{"compound": "reaction Ru(dmpd)2* + O* → Ru(CH3C(CH)CHC(CH2)CH3)(dmpd)* + OH* on Ru(0001)", "system": "dmpd: 2,4-dimethylpentadienyl", "method": "rev-vdW-DF2", "remark": "a lower path, on which other bonds change too, may exist; the barrier may be far too high, as the path may not begin at the reactant's lowest pose", "ΔZPE‡ (forward) [eV]": -0.13}
{"compound": "O vacancy close to the Al0.25Ga0.75N(0001)/Al2O3 interface", "system": "1.1 Å into the amorphous Al2O3 from interface 2, the N face, (000-1), of Al0.25Ga0.75N against Al2O3, total charge +2, reaction: among the atoms of H in the O vacancy + H on a nearby anion, a step that breaks Al-O, Al-O, O-Al and O-H and forms O-H", "method": "r²SCAN", "remark": "one path at one site in one model; a more direct path may be much lower; only H's modes are counted, with one too many at the saddle; not checked against measurements", "ΔZPE of the forward barrier for H [eV]": -0.113, "zero-point vibrational energy (ZPVE) correction to the forward barrier height, deuterium case [eV]": -0.080, "zero-point energy correction to the reverse barrier for hydrogen [eV]": -0.112, "zero-point shift of the backward barrier, ²H [eV]": -0.079, "ΔE_ZPE (reaction, H) [eV]": -0.001, "ΔE_ZPE (reaction, D) [eV]": -0.001}
{"compound": "unsaturated bond on a Si atom bonded to three C atoms, close to the interface of SiO2 on the polar faces of 4H-SiC, model 3", "system": "0.6 Å into the 4H-SiC from interface 1, the Si face, (0001), of 4H-SiC against SiO2, total charge 0, reaction: Si• + H2O → Si-OH + H", "method": "r²SCAN", "remark": "one path at one site in one model; the released atom ends up bonded, not free; the top is that of the reactants' approach, before the bond breaks; only H's modes are counted, with one too many at the saddle; not checked against measurements", "ΔZPE of the forward barrier for H [eV]": 0.002, "zero-point vibrational energy (ZPVE) correction to the forward barrier height, deuterium case [eV]": 0.001, "zero-point energy correction to the reverse barrier for hydrogen [eV]": 0.092, "zero-point shift of the backward barrier, ²H [eV]": 0.065, "ΔE_ZPE (reaction, H) [eV]": -0.090, "ΔE_ZPE (reaction, D) [eV]": -0.064}
{"compound": "near-interface Si dangling bond backed by three Si, HfO2 on Si(001)", "system": "0.7 Å into the Si from interface 2, the lower (001) face of Si against HfO2, total charge 0, reaction: Si• + H2O → Si-OH + H", "method": "r²SCAN", "remark": "one path at one site in one model; the bonds that change differ from those named; the released atom ends up bonded, not free; only one step of a longer route, starting from an intermediate; only H's modes are counted; not checked against measurements", "ΔZPE of the forward barrier for H [eV]": -0.235, "zero-point vibrational energy (ZPVE) correction to the forward barrier height, deuterium case [eV]": -0.167, "zero-point energy correction to the reverse barrier for hydrogen [eV]": -0.137, "zero-point shift of the backward barrier, ²H [eV]": -0.097, "ΔE_ZPE (reaction, H) [eV]": -0.099, "ΔE_ZPE (reaction, D) [eV]": -0.070}
{"compound": "oxygen vacancy (V_O) in the vicinity of the β-Ga2O3(-201)/amorphous SiO2 interface", "system": "1.5 Å into the amorphous SiO2 from interface 1, total charge +1, reaction: among the atoms of Si-H-Si, a step that breaks Ga-O, O-Si and Si-H and forms Ga-O, Ga-O and O-H", "method": "r²SCAN", "remark": "one path at one site in one model; a more direct path may be much lower; may include a change elsewhere in the stack; only H's modes are counted; not checked against measurements", "ΔZPE of the forward barrier for H [eV]": -0.109, "zero-point vibrational energy (ZPVE) correction to the forward barrier height, deuterium case [eV]": -0.077, "zero-point energy correction to the reverse barrier for hydrogen [eV]": -0.157, "zero-point shift of the backward barrier, ²H [eV]": -0.111, "ΔE_ZPE (reaction, H) [eV]": 0.048, "ΔE_ZPE (reaction, D) [eV]": 0.034}
{"compound": "N dangling bond bonded to three Ga, close to the interface of SiO2 on polar Al0.25Ga0.75N faces", "system": "0.9 Å into the Al0.25Ga0.75N from interface 2, the N face, (000-1), of Al0.25Ga0.75N against SiO2, total charge 0, reaction: N-H → bare N + H on a nearby anion", "method": "r²SCAN", "remark": "one path at one site in one model; only H's modes are counted; not checked against measurements", "ΔZPE of the forward barrier for H [eV]": -0.158, "zero-point vibrational energy (ZPVE) correction to the forward barrier height, deuterium case [eV]": -0.112, "zero-point energy correction to the reverse barrier for hydrogen [eV]": -0.151, "zero-point shift of the backward barrier, ²H [eV]": -0.107, "ΔE_ZPE (reaction, H) [eV]": -0.007, "ΔE_ZPE (reaction, D) [eV]": -0.005}
{"compound": "Ge DB with Ge_2O backbonding near the GeO2/Ge(001) interface", "system": "0.9 Å into the Ge from interface 1, total charge 0, reaction: among the atoms of Ge-Cl + H2O, a step that breaks Ge-Cl and O-H and forms Ge-O, Ge-Cl, Ge-O and O-H", "method": "r²SCAN", "remark": "one path at one site in one model; a more direct path may be much lower; may include a change elsewhere in the stack; more than one step, with one saddle converged; only H's modes are counted, with one too many at the saddle; not checked against measurements", "ΔZPE of the forward barrier for H [eV]": -0.099, "zero-point vibrational energy (ZPVE) correction to the forward barrier height, deuterium case [eV]": -0.070, "zero-point energy correction to the reverse barrier for hydrogen [eV]": -0.049, "zero-point shift of the backward barrier, ²H [eV]": -0.035, "ΔE_ZPE (reaction, H) [eV]": -0.050, "ΔE_ZPE (reaction, D) [eV]": -0.035}
{"compound": "N vacancy close to the GaN(1-100)/SiO2 interface", "system": "0.5 Å into the GaN from interface 1, total charge +1, reaction: the N vacancy + H2 → 2 H on its cations", "method": "r²SCAN", "remark": "one path at one site in one model; may include a change elsewhere in the stack; only one step of a longer route, starting from an intermediate; only H's modes are counted; not checked against measurements", "ΔZPE of the forward barrier for H [eV]": -0.050, "zero-point vibrational energy (ZPVE) correction to the forward barrier height, deuterium case [eV]": -0.035, "zero-point energy correction to the reverse barrier for hydrogen [eV]": -0.050, "zero-point shift of the backward barrier, ²H [eV]": -0.036, "ΔE_ZPE (reaction, H) [eV]": 0.000, "ΔE_ZPE (reaction, D) [eV]": 0.000}
{"compound": "O vacancy near the SiO2/strained-Si0.5Ge0.5(001) interface, strain set by Si", "system": "0.1 Å into the amorphous SiO2 from interface 1, total charge 0, reaction: Si-Si + H2 → Si-H + H-Si", "method": "r²SCAN", "remark": "one path at one site in one model; an end point may not be fully relaxed; only H's modes are counted; not checked against measurements", "ΔZPE of the forward barrier for H [eV]": -0.018, "zero-point vibrational energy (ZPVE) correction to the forward barrier height, deuterium case [eV]": -0.013, "zero-point energy correction to the reverse barrier for hydrogen [eV]": -0.098, "zero-point shift of the backward barrier, ²H [eV]": -0.069, "ΔE_ZPE (reaction, H) [eV]": 0.080, "ΔE_ZPE (reaction, D) [eV]": 0.056}
{"compound": "O vacancy near the SiO2/strained-Si0.75Ge0.25(001) interface, strain set by Si", "system": "5.7 Å into the amorphous SiO2 from interface 1, total charge 0, reaction: Si-Si + a free H atom → Si• + H-Si, or a bridge of H", "method": "r²SCAN", "remark": "one path at one site in one model; the start is hardly a minimum; only H's modes are counted; not checked against measurements", "ΔZPE of the forward barrier for H [eV]": 0.003, "zero-point vibrational energy (ZPVE) correction to the forward barrier height, deuterium case [eV]": 0.002, "zero-point energy correction to the reverse barrier for hydrogen [eV]": -0.200, "zero-point shift of the backward barrier, ²H [eV]": -0.142, "ΔE_ZPE (reaction, H) [eV]": 0.203, "ΔE_ZPE (reaction, D) [eV]": 0.144}
{"compound": "Si dangling bond (backed by two N and one O) near the interface of SiO2 on Si3N4", "system": "0.7 Å into the amorphous Si3N4 from interface 2, total charge +1, reaction: Si-H → bare Si + H on a nearby anion", "method": "r²SCAN", "remark": "one path at one site in one model; the reactants have a lower arrangement; only H's modes are counted; not checked against measurements", "ΔZPE of the forward barrier for H [eV]": -0.101, "zero-point vibrational energy (ZPVE) correction to the forward barrier height, deuterium case [eV]": -0.071, "zero-point energy correction to the reverse barrier for hydrogen [eV]": -0.149, "zero-point shift of the backward barrier, ²H [eV]": -0.106, "ΔE_ZPE (reaction, H) [eV]": 0.049, "ΔE_ZPE (reaction, D) [eV]": 0.034}
{"compound": "Si dangling bond backed by two O and one Si near the SiO2/Si(001) interface (model 2)", "system": "0.9 Å into the amorphous SiO2 from interface 1, total charge 0, reaction: Si-H + NH3 → Si-NH2 + H2", "method": "r²SCAN", "remark": "one path at one site in one model; only H's modes are counted; not checked against measurements", "ΔZPE of the forward barrier for H [eV]": -0.174, "zero-point vibrational energy (ZPVE) correction to the forward barrier height, deuterium case [eV]": -0.123, "zero-point energy correction to the reverse barrier for hydrogen [eV]": -0.046, "zero-point shift of the backward barrier, ²H [eV]": -0.033, "ΔE_ZPE (reaction, H) [eV]": -0.128, "ΔE_ZPE (reaction, D) [eV]": -0.090}